Simulation summary

[DD-PBE0 on HSE06 geometries] m-hafnia, defect pair of substitutional aluminum on the hafnium site and an interstitial lithium atom, charge +1, spin 1/2, about C1 symmetry, nucleus: Hf with 7 O at 2.05 to 2.23 Å, 2.2 Å from the atom with the most spin (remark: the isotropic part lacks core polarization): isotropic ¹⁷⁷Hf hyperfine coupling a = -22.6 MHz, axial ¹⁷⁷Hf hyperfine coupling b (A∥ = a + 2b) = 0.87 MHz